GaAu3Sr2 in Pmm2, #25 by HSE12s+SOC => volume 25.6 Å³ per atom
GaInSe3 in Cc, #9 by B1WC => calculated band gap 1.73 eV
RbLi2SbBr6 in R-3, +0.8% biaxial strain in the (0001) plane by vdW-DF-cx (remark: without LO-TO splitting) => top optical phonon 307 cm⁻¹
Pb3Mn2Se2Te3 in R3m, #160 by SevenNet-l3i5 (machine-learned potential) (remark: not the ground state) => bulk modulus 41 GPa
ordered In0.8Al0.2As in Imm2, #44 by PET-MAD-S 1.6 (machine-learned potential) => volume 27.2 Å³ per atom
MoNb2W6Ta3 in Immm, #71 by GGA-PBEsol => volume 16.3 Å³ per atom
LuY2LaO6 in P3m1, #156, under biaxial strain of -0.5% in the (0001) plane by r²SCAN => energy relative to the unstrained cell 0.597 meV/atom, mean in-plane stress, positive in tension -1.375 GPa
BiMgO3 in R-3, #148, under biaxial strain of +1% in the (10-10) plane by GGA-PBEsol => lowest optical phonon at the zone centre (negative if imaginary) 96.68 cm⁻¹